- Ru at the Σ11 (113)[1-10] symmetric tilt grain boundary in fcc Rh, substituting for Rh, 8.35 solute atoms per nm²: r²SCAN (remark: the solute's site lies off the boundary plane) minimum Ru-Rh distance 2.63 Å, smallest distance between two Ru atoms 2.69 Å, Bader-analysis charge state of the ruthenium solute (negative = electrons gained) 0.19 e, increase in normal expansion over the pure, solute-free grain boundary -0.02 Å
- amorphous Si3N4 with 4.3 NH2 and 4.3 NH per nm², HfCl4 adsorbed on a full inhibitor layer of hexafluoroacetylacetone (enol) (bound by Hhfac + NH2* → C5HO2F6* + NH3; 1.7 per nm²), less one molecule per cell,, 1.16 nm² cell: optB88-vdW//r²SCAN+rVV10 (remark: not checked against measurements; one patch of a glass that a learned potential made; the slab has a lower form) molecular adsorption energy (negative if bound) -1.82 eV
- binding of the NO<sub>3</sub>⁻ anion to [Ca(H<sub>2</sub>O)<sub>9</sub>]²⁺ yielding [Ca(NO<sub>3</sub>)(H<sub>2</sub>O)<sub>6</sub>]⁺ + 3 H<sub>2</sub>O in water, ligand, in any protonation state: nitrate: ωB97M-V/SMD//B3LYP-D4 with no outer waters (remark: this method missed its lab check; the method's mean absolute error on like measurements is 8.1 log units) log K for binding at 25 °C 6.0, standard reaction free energy ΔG° at 25 °C -34.5 kJ mol⁻¹
- Ru(0001), with a quarter layer of O in hcp hollows (2×2), reaction N2H4 → NHNH2* + H* (dissociative adsorption), 1.01 nm² cell: r²SCAN+rVV10 (remark: this method missed its lab check on barriers) forward reaction barrier from the adsorbed state 0.52 eV, transition-state energy relative to the separated reactants -1.31 eV, energy barrier of the reverse step 0.06 eV
- the reaction HCHO* → HCO* + H* on Al-terminated θ-CuAl2(001): optB88-vdW//rev-vdW-DF2 (remark: not checked against measurements) surface reaction energy ΔE, each adsorbate in its own cell 0.61 eV
- diamond cubic Si (Fd-3m), substitutional gold dopant complexed with a substitutional carbon dopant, charge +1, Cs but nearly C3v symmetry, local vibrational mode: the highest of 2, mainly a stretch of Si-C: r²SCAN ¹²C→¹³C isotope shift of the harmonic frequency for the defect's C atom -20.1 cm⁻¹, harmonic frequency shift on substituting ³⁰Si for ²⁸Si at a neighboring site 1.93 Å from the defect C atom -3.2 cm⁻¹
- ZrO<sub>2</sub> in the tetragonal P42/nmc phase with 6.25% cerium substitution on the cation sublattice, polar-phase (001) in-plane lattice, ε<sub>∥</sub> = -1%, this phase in its lowest-energy epitaxial orientation, single quasirandom Zr<sub>30</sub>Ce<sub>2</sub>O<sub>64</sub> supercell: HSE06 on r²SCAN+rVV10 geometries (remark: not checked against measurements) theoretical band gap (counting any defect levels) 4.3 eV
- saddle point of the gas-phase Si(CH<sub>3</sub>)<sub>3</sub>(OCH<sub>3</sub>) + HOSiH<sub>2</sub>OSiH<sub>2</sub>OH → Si(CH<sub>3</sub>)<sub>3</sub>(OSiH<sub>2</sub>OSiH<sub>2</sub>OH) + CH<sub>3</sub>OH reaction, singlet path; second reactant: a molecular model of a pair of neighbouring silanols; surface modeled: silica: ωB97X-D3(BJ) H-O distance (forming bond) 1.04 Å, BO_Mayer(H–O) of the forming bond 0.71
- amorphous HfO<sub>2</sub> surface bearing 6.7 OH groups per nm², reaction O-H* + HfCp(NMe2)3 → O-Hf(C5H5)(NMe2)2* + HNMe2 (HfCp(NMe2)3 = (cyclopentadienyl)tris(dimethylamido)hafnium) at a full inhibitor layer of acetic acid (bound by AcOH + OH* → C2H3O2* + H2O; 6.7 per nm²), less one molecule per cell,, lateral cell area: 1.19 nm²: r²SCAN+rVV10 (remark: not checked against measurements; a surface atom is drawn up, over an unknown barrier; one patch of a glass that a learned potential made; other bonds change too) reaction energy from the separated reactants to the adsorbed products -0.79 eV
- beta-Ga<sub>2</sub>O<sub>3</sub>, nickel diffusing interstitially, path: the lowest for long-range travel along one line, charge +1: r²SCAN (remark: a rival form or path lies close; the supercell may bias an open shell's anisotropy; not checked against measurements) energy barrier to migration with the cell volume changed hydrostatically by -1.5% 0.076 eV, energy barrier to migration with the cell volume changed hydrostatically by +1.5% 0.091 eV, migration energy at -2% biaxial strain in the (001) plane 0.065 eV, migration energy at +2% biaxial strain in the (001) plane 0.081 eV, migration barrier E<sub>m</sub>, uniaxially stressed along [100] to -1% strain 0.088 eV, migration barrier E<sub>m</sub>, uniaxially stressed along [100] to +1% strain 0.080 eV
- helium–rhenium neutral-atom pair in isolation, lowest electronic state found, relative to the separated-atom limit: scalar-relativistic MP2 (remark: not checked against measurements) energy relative to the separated atoms at R = 0.125 Å 6317.5 eV, energy relative to the separated atoms at R = 0.15 Å 4512.5 eV, energy relative to the separated atoms at R = 0.2 Å 2498.9 eV, energy relative to the separated atoms at R = 0.25 Å 1516.0 eV, energy relative to the separated atoms at R = 0.3 Å 990.3 eV, energy relative to the separated atoms at R = 0.35 Å 679.8 eV
- atomic Al overlayer on NiAl(110) with both Al and Ni exposed, simulation cell of 0.94 nm² in the surface plane: r²SCAN+rVV10//rev-vdW-DF2 (remark: not checked against measurements) adlayer formation energy per adsorbate at 1.1/nm², with bulk Al as the reference state 0.28 eV, adlayer formation energy per adsorbate at 12.8/nm², with bulk Al as the reference state -0.32 eV
- SiBrI2 adsorbed on Si-terminated Mo3Si(110): optB88-vdW//rev-vdW-DF2 (remark: the same calculation in rev-vdW-DF2 missed its lab check) reaction energy of formation from gaseous HBr, SiH<sub>4</sub>, HI and H<sub>2</sub> -4.40 eV
- Pca2₁ Hf<sub>0.5</sub>Zr<sub>0.5</sub>O<sub>2</sub> with 3.12% Ca on cation sites, compensated by vacancies on 1.56% of O sites, (111) film, in-plane biaxial strain -1%, a single quasi-random Zr<sub>16</sub>Hf<sub>15</sub>CaO<sub>63</sub> configuration: r²SCAN+rVV10 (remark: not checked against measurements) theoretical band gap (counting any defect levels) 4.0 eV
- hydroxylated wurtzite ZnO(0001) with 5.6 bridging OH per nm², plus 3.7 HF per nm² adsorbed on it, lateral cell area of 1.08 nm²: r²SCAN+rVV10 (remark: a rebuilt layer, which a real surface needn't reach; the polar slab has an unscreened field) change in vacuum level on surface modification, aligned to the potential in the slab interior 2.36 eV
- reaction Al(C<sub>2</sub>H<sub>5</sub>)<sub>3</sub>Br* → Al(C<sub>2</sub>H<sub>5</sub>)<sub>2</sub>Br* + C<sub>2</sub>H<sub>5</sub>* on Al-terminated γ-TiAl(110): harmonic transition-state theory on optB88-vdW//rev-vdW-DF2 (remark: the same calculation in rev-vdW-DF2 missed its lab check on barriers; only an estimate, as no saddle converged; further bonds break past the saddle) log10 k<sub>fwd</sub> (s⁻¹) at 200 °C 8.2, log10 k<sub>fwd</sub> (s⁻¹) at 300 °C 9.1, log10 k<sub>fwd</sub> (s⁻¹) at 400 °C 9.6, log10 of the reverse rate coefficient in s⁻¹ per surface site at 300 °C, for unit coverages of the reacting species 6.3